InMg$_{2}$Ru (No. 194), (0001)-oriented surface, d$_{slab}$ = 16.7 Å by rev-vdW-DF2 → work function 3.46 eV